DFT results

Calculations on Au5Ag (Cmmm) with GGA-PBEsol yield a V/N of 17 Å3/atom.